Computed values

Task: estimate the PBEsol result for a neutral Sb-on-As antisite (site 4 of 4) in Ga3Al2As4Sb (space group R3m) (30-atom cell, from the pure elements).
Answer: defect formation enthalpy ΔHf 0.8 eV

Q: What does PBE give for a neutral As vacancy (V_As) (site 8 of 10) in InGaAl8As10 (space group P1, no. 1) (40-site supercell, all Δμ = 0 relative to the elemental phases)?
A: The defect formation enthalpy ΔHf is 3.9 eV.

Q: What does SevenNet-0 (machine-learned potential) give for a neutral Cd antisite on the Zn site (Cd_Zn) in MgCd2ZnS4 (space group P3m1, no. 156) (+0.5% biaxial (0001) strain, 32-atom supercell, elemental reference states)?
A: The defect formation enthalpy ΔHf is 0.3 eV.

Task: estimate the optB86b-vdW result for a neutral Ge vacancy (V_Ge) in Cs2GeCl6 (space group Fm-3m, no. 225) (36-site supercell, all Δμ = 0 relative to the elemental phases) (remark: doubtful: it includes the strain energy of another functional's geometry).
Answer: defect formation enthalpy ΔHf 6.9 eV

Task: estimate the PBE result for a neutral Sc-on-Mg antisite in MgScB4 (space group Pmmm) (24-atom cell, from the pure elements) (remark: doubtful: it includes the strain energy of another functional's geometry).
Answer: defect formation enthalpy ΔHf -1.9 eV

Task: estimate the PET-OMat-S (machine-learned potential) result for a neutral N vacancy (V_N) (next to 3 Ga and 1 In) in ordered In0.5Ga0.5N (space group P3m1, no. 156) (36-site supercell, all Δμ = 0 relative to the elemental phases).
Answer: defect formation enthalpy ΔHf 2.0 eV

Task: estimate the PET-OMAD-S (machine-learned potential) result for a neutral Ge interstitial in GeSi7 (space group P-43m) (32-atom cell, Ge-rich).
Answer: defect formation enthalpy ΔHf 3.5 eV

Q: What does SevenNet-0 (machine-learned potential) give for a neutral N interstitial (N_i) in Pt3Fe (space group P4/mmm, no. 123) (in the platinum-rich limit, using a cell of 32 atoms)?
A: The defect formation enthalpy ΔHf is 2.1 eV.

Q: What does SevenNet-l3i5+D3(BJ) (machine-learned potential) give for a neutral Cu interstitial (Cu_i) in Pb2ScNbO6 (space group Amm2, no. 38) (30-site supercell, all Δμ = 0 relative to the elemental phases)?
A: The defect formation enthalpy ΔHf is 2.1 eV.

Task: estimate the PBEsol result for a neutral K vacancy (V_K) in CsCl-type KBr (in the potassium-rich limit, using a cell of 32 atoms).
Answer: defect formation enthalpy ΔHf 4.0 eV

Q: What does MACE-MPA-0 (machine-learned potential) give for a neutral Al vacancy (V_Al) in AlN ((0001) biaxial strain ε = -0.5%, 36-atom cell, N-rich limit)?
A: The defect formation enthalpy ΔHf is 5.5 eV.

Task: estimate the PBEsol result for a neutral Al interstitial in Al4Sb3P (space group P-43m) (32-atom cell, from the pure elements).
Answer: defect formation enthalpy ΔHf 1.4 eV

Q: What does PET-OMat-S (machine-learned potential) give for a neutral P vacancy (V_P) (site 1 of 2) in a sheet of AgP2BiSe6 (30-site supercell, all Δμ = 0 relative to the elemental phases)?
A: The defect formation enthalpy ΔHf is 2.4 eV.

Q: What does MACE-MPA-0 (machine-learned potential) give for a neutral Ge-on-Te antisite (site 1 of 5) in Sn4Ge2SeTe5 (space group P3m1) (36-atom cell, from the pure elements)?
A: The defect formation enthalpy ΔHf is 1.3 eV.

Task: estimate the PBE result for a neutral Ta vacancy in ferroelectric LiTaO3 (space group R3c) (40-atom cell, from the pure elements).
Answer: defect formation enthalpy ΔHf 17.8 eV

Q: What does r²SCAN+D3(BJ) give for a neutral Zr antisite on the Hf site (Zr_Hf) in ordered Hf0.5Zr0.5S2 (space group P2/m, no. 10) (24-site supercell, all Δμ = 0 relative to the elemental phases)?
A: The defect formation enthalpy ΔHf is 0.1 eV.